Simulation summary

* Zr2SbSe6 in C2/m: r2SCAN+rVV10 DOS at E_F with SOC 0.25 per eV per atom
* La2Pt4Zn3In in P-4m2: r2SCAN meta-GGA DOS at E_F with SOC 0.50 per eV per atom
* Rh4PtGa in Cmmm: r2SCAN meta-GGA DOS at E_F with SOC 1.05 per eV per atom
* Y5Au2 in C2/c: r2SCAN meta-GGA DOS at E_F with SOC 0.87 per eV per atom
* ordered Hf0.8Ti0.2N in R-3m: r2SCAN meta-GGA DOS at E_F with SOC 0.33 per eV per atom, binding energy per atom relative to free atoms (SOC included) 7.14 eV atom⁻¹
* HfNiSi3 in Cmmm: r2SCAN meta-GGA DOS at E_F with SOC 0.18 per eV per atom, binding energy per atom relative to free atoms (SOC included) 5.44 eV atom⁻¹
* La5Y3Sb8 in R-3m: r2SCAN+rVV10 DOS at E_F with SOC 0.09 per eV per atom
* Sc3TiPt4 in I4/mmm: r2SCAN meta-GGA DOS at E_F with SOC 0.73 per eV per atom, binding energy per atom relative to free atoms (SOC included) 5.81 eV atom⁻¹
* V3WRu2 in P4/mmm: r2SCAN meta-GGA DOS at E_F with SOC 0.73 per eV per atom, binding energy per atom relative to free atoms (SOC included) 5.88 eV atom⁻¹
* HfGe in Cmcm: r2SCAN meta-GGA DOS at E_F with SOC 0.24 per eV per atom
* Y2MgHf in P4/mmm: r2SCAN meta-GGA DOS at E_F with SOC 0.49 per eV per atom, binding energy per atom relative to free atoms (SOC included) 3.94 eV atom⁻¹
* La2YSb2 in P4/mbm: r2SCAN+rVV10 DOS at E_F with SOC 0.73 per eV per atom
* Fe3Rh2Ir3 in Pmmm: r2SCAN meta-GGA DOS at E_F with SOC 0.85 per eV per atom, binding energy per atom relative to free atoms (SOC included) 5.55 eV atom⁻¹
* Mg7Ga5Sn in Imm2: r2SCAN meta-GGA DOS at E_F with SOC 0.40 per eV per atom
* La3CoIn3Sn2 in P-62m: r2SCAN meta-GGA DOS at E_F with SOC 0.32 per eV per atom
* VMnRuIr in F-43m: r2SCAN meta-GGA DOS at E_F with SOC 0.28 per eV per atom, binding energy per atom relative to free atoms (SOC included) 5.50 eV atom⁻¹
* Y8Pt3Se4S in R-3m: r2SCAN meta-GGA DOS at E_F with SOC 0.58 per eV per atom
* hcp Pt in P63/mmc: r2SCAN meta-GGA DOS at E_F with SOC 1.45 per eV per atom, binding energy per atom relative to free atoms (SOC included) 5.09 eV atom⁻¹ [measured: Pt (fcc, Fm-3m): cohesive energy 564 kJ/mol]
* K3PtP2 in C2/c: r2SCAN+rVV10 DOS at E_F with SOC 0.13 per eV per atom, binding energy per atom relative to free atoms (SOC included) 3.10 eV atom⁻¹
* AlIrO4 in I41md: r2SCAN meta-GGA DOS at E_F with SOC 0.21 per eV per atom, binding energy per atom relative to free atoms (SOC included) 5.46 eV atom⁻¹
* CuSbSe3 in Cmc2_1: r2SCAN+rVV10 DOS at E_F with SOC 0.68 per eV per atom
* Ca5Au2Cd in I4/mcm: r2SCAN meta-GGA DOS at E_F with SOC 0.69 per eV per atom
* PuB2C in R-3m: r2SCAN meta-GGA DOS at E_F with SOC 0.60 per eV per atom
* Rb2MnInI6 in P-1: r2SCAN+U+rVV10 DOS at E_F with SOC 0.18 per eV per atom
* Sr2RhAu3Sn4 in P-4m2: r2SCAN meta-GGA DOS at E_F with SOC 0.49 per eV per atom
* Ni4IrZn5 in P4/mmm: r2SCAN meta-GGA DOS at E_F with SOC 0.41 per eV per atom, binding energy per atom relative to free atoms (SOC included) 3.44 eV atom⁻¹
* Ca2Au4Zn3In in P-4m2: r2SCAN meta-GGA DOS at E_F with SOC 0.40 per eV per atom
* RhPt2Ag in R-3m: r2SCAN meta-GGA DOS at E_F with SOC 0.98 per eV per atom
* YbLuRh4 in F-43m: r2SCAN meta-GGA DOS at E_F with SOC 2.02 per eV per atom
* CaAuAs in P6_3/mmc: r2SCAN meta-GGA DOS at E_F with SOC 0.03 per eV per atom
* RuRh3Pt4 in C2/m: r2SCAN meta-GGA DOS at E_F with SOC 1.37 per eV per atom, binding energy per atom relative to free atoms (SOC included) 5.30 eV atom⁻¹
* Ca2YPt4Ga3 in P-4m2: r2SCAN meta-GGA DOS at E_F with SOC 0.47 per eV per atom